Compound	Symmetry	Theory	Result
ZnNiFeTi	F-43m	r2SCAN	unscreened plasma frequency 1.90 eV; Fermi-surface rms average of v_F 1.79 ×10⁵ m/s; ρλ 27.3 ×10⁻¹⁶ Ω m²
Sn2Ni4Sm	I4/mcm	r2SCAN	unscreened plasma frequency 3.52 eV; Fermi-surface rms average of v_F 3.57 ×10⁵ m/s; ρλ 14.8 ×10⁻¹⁶ Ω m²; smallest principal plasma frequency 3.19 eV; largest principal plasma frequency 4.09 eV; ρ × λ (best axis) 11.4 ×10⁻¹⁶ Ω m²